Computed values

We ran PBEsol on r²SCAN+rVV10 geometries on a shorted FeCAP made of (111)-oriented Pca21 HfO2 and Ru(0001) electrodes (6 cation planes thick, hcp Ru strained to fit the film, abrupt single-domain model, polarization counted from cubic fluorite, with 1/2 F added for each outermost cation at its top interface, polarized away from the top interface) (remark: not checked against measurements) and found that its shift of the top interface's electron barrier from the stoichiometric interface's is 0.46 eV. We ran RPBE on r²SCAN+rVV10 geometries on an orthorhombic (Pca2_1) HfO2(001) ferroelectric capacitor with Ti-terminated TiN(111) electrodes at zero bias (8 cation planes thick, rock-salt TiN strained to fit the film, abrupt single-domain model, polarization counted from cubic fluorite, with 1 O added for each outermost cation at its top interface, polarized away from the top interface) (remark: not checked against measurements) and found that its shift of the top interface's electron barrier from the stoichiometric interface's is 0.38 eV.